{"compound": "amorphous Zn72Al28 oxide", "method": "r2SCAN+rVV10", "remark": "a learned potential made the glass; this method failed its lab check; its conductivities tend to be low", "Allen-Feldman thermal conductivity (600 K) [W/(m K)]": 0.849}
{"compound": "Al₀.₆₅Pb₀.₂₅Si₀.₁O₁.₄₂ glass", "method": "r2SCAN+rVV10", "remark": "a learned potential made the glass; this method failed its lab check; its conductivities tend to be low", "Allen-Feldman thermal conductivity (100 K) [W/(m K)]": 0.340, "Allen-Feldman thermal conductivity (150 K) [W/(m K)]": 0.503, "Allen-Feldman thermal conductivity (200 K) [W/(m K)]": 0.623, "Allen-Feldman thermal conductivity (250 K) [W/(m K)]": 0.710, "Allen-Feldman thermal conductivity (400 K) [W/(m K)]": 0.854, "Allen-Feldman thermal conductivity (500 K) [W/(m K)]": 0.900}
{"compound": "Sn₀.₀₆Ge₀.₂₈Te₀.₄₅Se₀.₂₁ glass", "method": "r2SCAN+rVV10", "remark": "a learned potential made the glass; this method failed its lab check; its conductivities tend to be low", "Allen-Feldman thermal conductivity (100 K) [W/(m K)]": 0.130, "Allen-Feldman thermal conductivity (150 K) [W/(m K)]": 0.135, "Allen-Feldman thermal conductivity (200 K) [W/(m K)]": 0.137, "Allen-Feldman thermal conductivity (250 K) [W/(m K)]": 0.138, "Allen-Feldman thermal conductivity (400 K) [W/(m K)]": 0.139, "Allen-Feldman thermal conductivity (500 K) [W/(m K)]": 0.140}
{"compound": "amorphous Si66Zr19La15 oxynitride with 31% N", "method": "r2SCAN+rVV10", "remark": "a learned potential made the glass; this method failed its lab check; its conductivities tend to be low", "Allen-Feldman thermal conductivity (100 K) [W/(m K)]": 0.371, "Allen-Feldman thermal conductivity (150 K) [W/(m K)]": 0.526, "Allen-Feldman thermal conductivity (200 K) [W/(m K)]": 0.640, "Allen-Feldman thermal conductivity (250 K) [W/(m K)]": 0.724, "Allen-Feldman thermal conductivity (400 K) [W/(m K)]": 0.874, "Allen-Feldman thermal conductivity (500 K) [W/(m K)]": 0.927}
{"compound": "Sn₀.₆₆Si₀.₂₇Zn₀.₀₇O₁.₉₃ glass", "method": "r2SCAN+rVV10", "remark": "a learned potential made the glass; this method failed its lab check; its conductivities tend to be low", "Allen-Feldman thermal conductivity (600 K) [W/(m K)]": 0.736}
{"compound": "Si₀.₂₁As₀.₄₆Se₀.₃₃ glass", "method": "r2SCAN+rVV10", "remark": "a learned potential made the glass; this method failed its lab check; its conductivities tend to be low", "Allen-Feldman thermal conductivity (600 K) [W/(m K)]": 0.156}
{"compound": "amorphous Ge25Se63Te12", "method": "r2SCAN+rVV10", "remark": "a learned potential made the glass; this method failed its lab check; its conductivities tend to be low", "Allen-Feldman thermal conductivity (600 K) [W/(m K)]": 0.137}
{"compound": "amorphous Hf88Si12 oxide", "method": "r2SCAN+rVV10", "remark": "a learned potential made the glass; this method failed its lab check; its conductivities tend to be low", "Allen-Feldman thermal conductivity (600 K) [W/(m K)]": 0.953}
{"compound": "InZnOx glass (In:Zn = 87:13)", "method": "r2SCAN+rVV10", "remark": "a learned potential made the glass; this method failed its lab check; its conductivities tend to be low", "Allen-Feldman thermal conductivity (600 K) [W/(m K)]": 0.903}
{"compound": "Hf₀.₆₂Si₀.₃₈O₂ glass", "method": "r2SCAN+rVV10", "remark": "a learned potential made the glass; this method failed its lab check; its conductivities tend to be low", "Allen-Feldman thermal conductivity (100 K) [W/(m K)]": 0.341, "Allen-Feldman thermal conductivity (150 K) [W/(m K)]": 0.462, "Allen-Feldman thermal conductivity (200 K) [W/(m K)]": 0.552, "Allen-Feldman thermal conductivity (250 K) [W/(m K)]": 0.619, "Allen-Feldman thermal conductivity (400 K) [W/(m K)]": 0.735, "Allen-Feldman thermal conductivity (500 K) [W/(m K)]": 0.775}
{"compound": "amorphous Ga30As6Te64", "method": "r2SCAN+rVV10", "remark": "a learned potential made the glass; this method failed its lab check; its conductivities tend to be low", "Allen-Feldman thermal conductivity (600 K) [W/(m K)]": 0.144}
{"compound": "Si₀.₆₆Na₀.₃₄O₁.₄₉ glass", "method": "r2SCAN+rVV10", "remark": "a learned potential made the glass; this method failed its lab check; its conductivities tend to be low", "Allen-Feldman thermal conductivity (100 K) [W/(m K)]": 0.439, "Allen-Feldman thermal conductivity (150 K) [W/(m K)]": 0.587, "Allen-Feldman thermal conductivity (200 K) [W/(m K)]": 0.686, "Allen-Feldman thermal conductivity (250 K) [W/(m K)]": 0.756, "Allen-Feldman thermal conductivity (400 K) [W/(m K)]": 0.882, "Allen-Feldman thermal conductivity (500 K) [W/(m K)]": 0.927}
{"compound": "Sb₀.₅₇Te₀.₄₃ glass", "method": "r2SCAN+rVV10", "remark": "a learned potential made the glass; this method failed its lab check; its conductivities tend to be low", "Allen-Feldman thermal conductivity (100 K) [W/(m K)]": 0.158, "Allen-Feldman thermal conductivity (150 K) [W/(m K)]": 0.164, "Allen-Feldman thermal conductivity (200 K) [W/(m K)]": 0.167, "Allen-Feldman thermal conductivity (250 K) [W/(m K)]": 0.168, "Allen-Feldman thermal conductivity (400 K) [W/(m K)]": 0.169, "Allen-Feldman thermal conductivity (500 K) [W/(m K)]": 0.170}
{"compound": "Sn₀.₁₃Ge₀.₁₃Si₀.₁₁Te₀.₆₃ glass", "method": "r2SCAN+rVV10", "remark": "a learned potential made the glass; this method failed its lab check; its conductivities tend to be low", "Allen-Feldman thermal conductivity (600 K) [W/(m K)]": 0.134}
{"compound": "Hf₀.₇₅Ti₀.₁₆Sr₀.₀₉O₁.₉₁ glass", "method": "r2SCAN+rVV10", "remark": "a learned potential made the glass; this method failed its lab check; its conductivities tend to be low", "Allen-Feldman thermal conductivity (600 K) [W/(m K)]": 0.955}
{"compound": "In₀.₁₈Ge₀.₂₈Se₀.₅₄ glass", "method": "r2SCAN+rVV10", "remark": "a learned potential made the glass; this method failed its lab check; its conductivities tend to be low", "Allen-Feldman thermal conductivity (600 K) [W/(m K)]": 0.207}